DFT results

aqueous PAA + HF oxidation of the Ge–Si bond of GeH3–SiH3, a SiGe cluster model, 3 extra waters included explicitly, relative to the preassociated etchant at 1 M, single-step oxidation path | ωB97M-V/C-PCM//B3LYP-D4 (remark: this method missed its lab check) | Gibbs energy change ΔG for forming the prereaction complex from the separated reactants at 25 °C: 35.2 kJ/mol | activation Gibbs energy ΔG‡ with respect to separated reactants, Ge–O and Si–O bonds forming, Ge–Si and O–O bonds breaking, H transfer, 25 °C: 132.5 kJ/mol | Gibbs energy ΔG of the post-reactive complex relative to the reactants at infinite separation (25 °C): -405.6 kJ/mol